NiCN2 [P63/mmc] by r²SCAN shifted to the HSE06 gap -> static refractive index n(0) 2.44, high-frequency dielectric constant ε_∞ 5.96, refractive index at 589 nm 2.60, birefringence in the long-wavelength limit 1.191, birefringence at 589 nm 1.425, absorption threshold for vertical transitions at α = 1 μm⁻¹ 3.67 eV
RbSrBiBr6 [P-31c] by r²SCAN+rVV10 shifted to the HSE06 gap -> static refractive index n(0) 1.87, high-frequency dielectric constant ε_∞ 3.51, refractive index at 589 nm 1.94, birefringence in the long-wavelength limit 0.010, birefringence at 589 nm 0.012, Abbe number 18
Cs2CaSnBr6 [Fm-3m] by r²SCAN+rVV10 shifted to the HSE06 gap -> static refractive index n(0) 1.89, high-frequency dielectric constant ε_∞ 3.56, refractive index at 589 nm 1.95, Abbe number 17, absorption threshold for vertical transitions at α = 1 μm⁻¹ 3.87 eV, theoretical absorption edge offset above E_g 0.01 eV
C8H12I2N4Se2 [P-1, no. 2] by r²SCAN+rVV10 shifted to the HSE06 gap -> static refractive index n(0) 2.01, high-frequency dielectric constant ε_∞ 4.03, refractive index at 589 nm 2.17, birefringence in the long-wavelength limit 0.330, birefringence at 589 nm 0.582, absorption threshold for vertical transitions at α = 1 μm⁻¹ 3.05 eV
CaZrF6 [Cmme] by r²SCAN shifted to the HSE06 gap -> static refractive index n(0) 1.54, high-frequency dielectric constant ε_∞ 2.37, refractive index at 589 nm 1.55, birefringence in the long-wavelength limit 0.025, birefringence at 589 nm 0.026, Abbe number 83
CaBiFeO5 (calcium bismuth iron oxide) [P21/c, no. 14] by r²SCAN+U shifted to the HSE06 gap -> static refractive index n(0) 2.00, high-frequency dielectric constant ε_∞ 4.00, refractive index at 589 nm 2.11, birefringence in the long-wavelength limit 0.169, birefringence at 589 nm 0.220, absorption threshold for vertical transitions at α = 1 μm⁻¹ 2.68 eV
Pb7V4O8F18 [P21/c, no. 14] by r²SCAN shifted to the HSE06 gap -> static refractive index n(0) 1.98, high-frequency dielectric constant ε_∞ 3.93, refractive index at 589 nm 2.04, birefringence in the long-wavelength limit 0.118, birefringence at 589 nm 0.133, Abbe number 22
Ba2CaYCo8O14 [P1] by r²SCAN+U shifted to the HSE06 gap -> static refractive index n(0) 2.07, high-frequency dielectric constant ε_∞ 4.30, refractive index at 589 nm 2.27, birefringence in the long-wavelength limit 0.057, birefringence at 589 nm 0.113, absorption threshold for vertical transitions at α = 1 μm⁻¹ 2.15 eV
BaEu(CN2)Br2 [Cm, no. 8] by r²SCAN shifted to the HSE06 gap -> static refractive index n(0) 1.82, high-frequency dielectric constant ε_∞ 3.31, refractive index at 589 nm 1.86, birefringence in the long-wavelength limit 0.199, birefringence at 589 nm 0.212, Abbe number 23
C15H18N2O [P-1, no. 2] by r²SCAN+rVV10 shifted to the HSE06 gap -> static refractive index n(0) 1.77, high-frequency dielectric constant ε_∞ 3.14, refractive index at 589 nm 1.83, birefringence in the long-wavelength limit 0.364, birefringence at 589 nm 0.431, Abbe number 18
Li2EuSiSe4 [I-42m, no. 121] by r²SCAN shifted to the HSE06 gap -> static refractive index n(0) 2.19, high-frequency dielectric constant ε_∞ 4.80, refractive index at 589 nm 2.28, birefringence in the long-wavelength limit 0.021, birefringence at 589 nm 0.024, absorption threshold for vertical transitions at α = 1 μm⁻¹ 2.92 eV
alpha-osmium tetraphosphide [P21/c, no. 14] by r²SCAN shifted to the HSE06 gap -> static refractive index n(0) 3.69, high-frequency dielectric constant ε_∞ 13.6, refractive index at 589 nm 4.22, birefringence in the long-wavelength limit 0.130, birefringence at 589 nm 0.307, absorption threshold for vertical transitions at α = 1 μm⁻¹ 1.83 eV
Sn2PoSe6 [C2/m] by r²SCAN+rVV10 shifted to the HSE06 gap -> static refractive index n(0) 3.40, high-frequency dielectric constant ε_∞ 11.5, refractive index at 589 nm 4.41, birefringence in the long-wavelength limit 0.323, birefringence at 589 nm 0.805, absorption threshold for vertical transitions at α = 1 μm⁻¹ 1.77 eV
C8H6Cl2LiN2O5 [P-1, no. 2] by r²SCAN+rVV10 shifted to the HSE06 gap -> static refractive index n(0) 2.06, high-frequency dielectric constant ε_∞ 4.25, refractive index at 589 nm 2.07, birefringence in the long-wavelength limit 0.143, birefringence at 589 nm 1.458, absorption threshold for vertical transitions at α = 1 μm⁻¹ 1.26 eV
NaHCl2 [R-3m, no. 166] by r²SCAN shifted to the HSE06 gap -> static refractive index n(0) 1.57, high-frequency dielectric constant ε_∞ 2.46, refractive index at 589 nm 1.59, birefringence in the long-wavelength limit 0.238, birefringence at 589 nm 0.254, Abbe number 44
C14H8CuN4S2 [C2/c] by r²SCAN+rVV10 shifted to the HSE06 gap -> static refractive index n(0) 1.90, high-frequency dielectric constant ε_∞ 3.61, refractive index at 589 nm 1.96, birefringence in the long-wavelength limit 0.590, birefringence at 589 nm 0.655, Abbe number 19
Cs2U3HfO12 (cesium uranium hafnium oxide) [R-3m, no. 166] by r²SCAN shifted to the HSE06 gap -> static refractive index n(0) 1.97, high-frequency dielectric constant ε_∞ 3.87, refractive index at 589 nm 2.02, birefringence in the long-wavelength limit 0.000, birefringence at 589 nm 0.011, Abbe number 23
YCuZnP2 [P3m1] by r²SCAN shifted to the HSE06 gap -> static refractive index n(0) 3.73, high-frequency dielectric constant ε_∞ 13.9, refractive index at 589 nm 4.98, birefringence in the long-wavelength limit 0.133, birefringence at 589 nm 0.133, absorption threshold for vertical transitions at α = 1 μm⁻¹ 1.54 eV
C22H18Ag4N4O8 [P-1, no. 2] by r²SCAN+rVV10 shifted to the HSE06 gap -> static refractive index n(0) 1.87, high-frequency dielectric constant ε_∞ 3.50, refractive index at 589 nm 1.93, birefringence in the long-wavelength limit 0.308, birefringence at 589 nm 0.362, Abbe number 17
barium magnesium tetrafluoride (BaMgF4) [Cmc21, no. 36] by r²SCAN shifted to the HSE06 gap -> static refractive index n(0) 1.48, high-frequency dielectric constant ε_∞ 2.19, refractive index at 589 nm 1.49, birefringence in the long-wavelength limit 0.016, birefringence at 589 nm 0.016, Abbe number 100; vs observed: refractive index = 1.4674 (single crystal, greatest principal value)
OI-hafnium dioxide by r²SCAN shifted to the HSE06 gap -> static refractive index n(0) 2.10, high-frequency dielectric constant ε_∞ 4.41, refractive index at 589 nm 2.13, birefringence in the long-wavelength limit 0.045, birefringence at 589 nm 0.049, Abbe number 50; vs observed: HfO2 (phase not stated): refractive index = 2.08 (at 600 nm, 298 K), electronic permittivity = 4 (refractive index squared)
Ba2GdFeO6 (barium gadolinium iron oxide) [Fm-3m, no. 225] by r²SCAN+U shifted to the HSE06 gap -> static refractive index n(0) 2.58, high-frequency dielectric constant ε_∞ 6.66, refractive index at 589 nm 3.39, absorption threshold for vertical transitions at α = 1 μm⁻¹ 1.99 eV, theoretical absorption edge offset above E_g 0.12 eV, absorption threshold for vertical transitions at α = 10 μm⁻¹ 2.09 eV
Cs3AgTe2O8 [P-3m1] by r²SCAN shifted to the HSE06 gap -> static refractive index n(0) 1.80, high-frequency dielectric constant ε_∞ 3.22, refractive index at 589 nm 1.84, birefringence in the long-wavelength limit 0.022, birefringence at 589 nm 0.021, Abbe number 23
layered perovskite LiLaTiO4 by r²SCAN shifted to the HSE06 gap -> static refractive index n(0) 2.06, high-frequency dielectric constant ε_∞ 4.25, refractive index at 589 nm 2.11, birefringence in the long-wavelength limit 0.027, birefringence at 589 nm 0.020, Abbe number 30
Ca2TeF2 [I4/mmm, no. 139] by r²SCAN shifted to the HSE06 gap -> static refractive index n(0) 2.16, high-frequency dielectric constant ε_∞ 4.66, refractive index at 589 nm 2.28, birefringence in the long-wavelength limit 0.197, birefringence at 589 nm 0.265, absorption threshold for vertical transitions at α = 1 μm⁻¹ 3.35 eV
C14H13N5O2S [P-1] by r²SCAN+rVV10 shifted to the HSE06 gap -> static refractive index n(0) 1.91, high-frequency dielectric constant ε_∞ 3.63, refractive index at 589 nm 2.08, birefringence in the long-wavelength limit 0.545, birefringence at 589 nm 0.768, absorption threshold for vertical transitions at α = 1 μm⁻¹ 2.31 eV
CrP2O8 [C2/c, no. 15] by r²SCAN shifted to the HSE06 gap -> static refractive index n(0) 2.09, high-frequency dielectric constant ε_∞ 4.36, refractive index at 589 nm 2.49, birefringence in the long-wavelength limit 0.537, birefringence at 589 nm 1.302, absorption threshold for vertical transitions at α = 1 μm⁻¹ 2.01 eV
Sr4MnSn3O12 (strontium manganese tin oxide) [Im-3m, no. 229] by r²SCAN+U shifted to the HSE06 gap -> static refractive index n(0) 2.03, high-frequency dielectric constant ε_∞ 4.13, refractive index at 589 nm 2.10, Abbe number 19, absorption threshold for vertical transitions at α = 1 μm⁻¹ 3.56 eV, theoretical absorption edge offset above E_g 0.33 eV
TlPb2TaO6 (thallium lead tantalum oxide) [C2/m, no. 12] by r²SCAN shifted to the HSE06 gap -> static refractive index n(0) 2.42, high-frequency dielectric constant ε_∞ 5.86, refractive index at 589 nm 2.53, birefringence in the long-wavelength limit 0.070, birefringence at 589 nm 0.087, absorption threshold for vertical transitions at α = 1 μm⁻¹ 2.87 eV
beta-tripotassium hexafluoroaluminate [I4/m, no. 87] by r²SCAN shifted to the HSE06 gap -> static refractive index n(0) 1.39, high-frequency dielectric constant ε_∞ 1.93, refractive index at 589 nm 1.39, birefringence in the long-wavelength limit 0.002, birefringence at 589 nm 0.002, Abbe number 120; vs observed: K3AlF6 (I41/a): refractive index = 1.377 (at 589 nm)
KAlSi3O8 [P-1] by r²SCAN shifted to the HSE06 gap -> static refractive index n(0) 1.51, high-frequency dielectric constant ε_∞ 2.28, refractive index at 589 nm 1.52, birefringence in the long-wavelength limit 0.005, birefringence at 589 nm 0.005, Abbe number 84; vs observed: refractive index = 1.526 (microcline, single crystal, at 589 nm, mean of principal indices), size of the birefringence = 0.007 (microcline, single crystal, average value for the natural mineral)
BNH2Br2 [Cmc21] by r²SCAN+rVV10 shifted to the HSE06 gap -> static refractive index n(0) 1.75, high-frequency dielectric constant ε_∞ 3.06, refractive index at 589 nm 1.77, birefringence in the long-wavelength limit 0.132, birefringence at 589 nm 0.141, Abbe number 45